Calculated properties

Ti2Pt2In (P4/mbm, tetragonal) by LDA -> R at 589 nm 59.62 %, k at 589 nm 3.781, index of refraction n for 193 nm light 1.087, k at 193 nm 2.539
FeTi2Si2 (C2/m), -3% biaxial strain in the (001) plane, other dimensions held by PBEsol -> R at 589 nm 51.76 %, index of refraction n for 589 nm light 3.107, k at 589 nm 2.982, index of refraction n for 193 nm light 2.047, k at 193 nm 2.023
rhombohedral graphite (C), +2% [0001] uniaxial strain by rev-vdW-DF2 -> R at 589 nm 27.76 %, index of refraction n for 589 nm light 2.558, k at 589 nm 1.227, index of refraction n for 193 nm light 0.945, k at 193 nm 0.415 [experimental value: unstrained C (diamond, Fd-3m): refractive index = 2.4195 (at 589 nm)]
Zr2Co2Li (Immm, orthorhombic), -2% [010] uniaxial strain by PBEsol -> R at 589 nm 53.25 %, index of refraction n for 589 nm light 3.284, k at 589 nm 3.122, index of refraction n for 193 nm light 0.759, k at 193 nm 2.106
Bi2FeAlO6 (P4/mmm, tetragonal) by r2SCAN+rVV10 -> R at 589 nm 27.93 %, index of refraction n for 589 nm light 3.241, k at 589 nm 0.027, index of refraction n for 193 nm light 1.764, k at 193 nm 2.224
In3GaP3Bi (Cm) by revTPSS -> R at 589 nm 39.83 %, index of refraction n for 589 nm light 3.994, k at 589 nm 1.269, index of refraction n for 193 nm light 1.022, k at 193 nm 2.326
PbSnO2 (Pmmn, orthorhombic) by mBEEF -> R at 589 nm 19.70 %, index of refraction n for 589 nm light 2.444, k at 589 nm 0.560, index of refraction n for 193 nm light 1.700, k at 193 nm 1.398
PbSnZn2Te4 (P3m1, trigonal) by HSE06 -> R at 589 nm 26.32 %, index of refraction n for 589 nm light 3.075, k at 589 nm 0.300, index of refraction n for 193 nm light 1.393, k at 193 nm 2.179
Ti2VMoS8 (Pmm2, orthorhombic) by rev-vdW-DF2 -> R at 589 nm 38.13 %, index of refraction n for 589 nm light 3.763, index of refraction n for 193 nm light 1.251, k at 193 nm 1.870
Mn2FePtPd2 (P4mm, tetragonal), +1.5% [110] uniaxial strain by r2SCAN (remark: not the ground state) -> R at 589 nm 54.13 %, index of refraction n for 589 nm light 2.256, k at 589 nm 3.012, index of refraction n for 193 nm light 1.080, k at 193 nm 1.843
HBr (Fm-3m), at 1.5 GPa by LDA -> R at 589 nm 45.90 %, index of refraction n for 589 nm light 4.170, k at 589 nm 2.025, index of refraction n for 193 nm light 1.079, k at 193 nm 0.076
VAgCd2 (P4/mmm, tetragonal), keeping the VCuCd2 lattice by PBEsol -> R at 589 nm 60.11 %, index of refraction n for 589 nm light 3.675, k at 589 nm 3.872, index of refraction n for 193 nm light 0.919, k at 193 nm 2.065
CdI2-type SiS2 by HSE06+D3(BJ) -> R at 589 nm 20.97 %, index of refraction n for 589 nm light 2.690, k at 589 nm 0.000, index of refraction n for 193 nm light 3.527, k at 193 nm 1.423
LuAlO3 (R3m, rhombohedral), keeping the BiAlO3 lattice by HSE06+BSE -> R at 589 nm 12.43 %, index of refraction n for 589 nm light 2.089 [experimental value: unstrained LuAlO3 (Pnma): refractive index = 1.94 (single crystal, at 365 nm, Ce-activated)]
NiGe2P3 (Cm, monoclinic), keeping the NiSi2P3 lattice by r2SCAN -> R at 589 nm 35.38 %, index of refraction n for 589 nm light 3.305, k at 589 nm 1.388, index of refraction n for 193 nm light 1.674, k at 193 nm 2.719
Ta4Mo3 (I4/mmm, tetragonal) by WC -> R at 589 nm 56.32 %, index of refraction n for 589 nm light 3.523, k at 589 nm 3.436, index of refraction n for 193 nm light 0.972, k at 193 nm 2.977
MgSnSe2 (P4/nmm, tetragonal) by N12-SX -> R at 589 nm 47.64 %, index of refraction n for 589 nm light 4.410, index of refraction n for 193 nm light 1.593, k at 193 nm 1.799
Zr4NiIn (P4/mcc, tetragonal), under an applied pressure of 6 GPa by PBEsol -> R at 589 nm 57.72 %, k at 589 nm 3.361, index of refraction n for 193 nm light 1.586, k at 193 nm 2.000
Ti3IrPd2Ge2Si (Amm2) by PBEsol -> R at 589 nm 50.41 %, index of refraction n for 589 nm light 3.555, k at 589 nm 2.815, index of refraction n for 193 nm light 1.658, k at 193 nm 2.124
ordered Cd0.75Zn0.25S0.75Te0.25 (Amm2, orthorhombic) by PBEsol -> R at 589 nm 32.57 %, index of refraction n for 589 nm light 3.526, k at 589 nm 0.659, index of refraction n for 193 nm light 1.339, k at 193 nm 2.061
MnNiS2 (P-4m2, tetragonal) by r2SCAN+rVV10 -> R at 589 nm 41.93 %, index of refraction n for 589 nm light 2.522, k at 589 nm 2.229, index of refraction n for 193 nm light 1.930, k at 193 nm 1.597
cotunnite HfO2 (Pnma, orthorhombic), -1% [010] uniaxial strain by G0W0+BSE -> R at 589 nm 16.03 %, index of refraction n for 589 nm light 2.336 [experimental value: unstrained HfO2 (phase not stated): refractive index = 1.95 (infrared)]
MgLa2ZrO6 (R-3, rhombohedral), under biaxial strain of +1.5% in the (0001) plane by HSE06+BSE -> R at 589 nm 13.43 %, index of refraction n for 589 nm light 2.157
Hf2N2Se (Immm, orthorhombic) by HSE06+BSE -> R at 589 nm 25.27 %, index of refraction n for 589 nm light 3.022